Ti2GaN MAX phase, Sn at the Ti position (SnTi), 1 in 16 by r²SCAN -> lattice parameter a 3.003 Å, unit cell dimension c 13.53 Å, average distance from the dopant site to its 3 nearest neighbors 2.638 Å, relative change in volume per atom 2.494 %
CrPt5P (P4/mmm), Sb substituting for Cr, 1 in 4 by r²SCAN -> lattice parameter a 3.924 Å, unit cell dimension c 6.970 Å, average distance from the dopant site to its 12 nearest neighbors 2.847 Å, relative change in volume per atom 1.692 %
IrSn (P-3m1), Hf substituting for Sn, 1 in 18 by r²SCAN -> lattice parameter a 3.992 Å, unit cell dimension c 5.635 Å, average distance from the dopant site to its 6 nearest neighbors 2.724 Å, relative change in volume per atom 0.142 %
intermetallic Ca2Au4Zn3Sn (P-4m2, tetragonal) by r²SCAN -> lattice parameter a 4.325 Å, unit cell dimension c 11.17 Å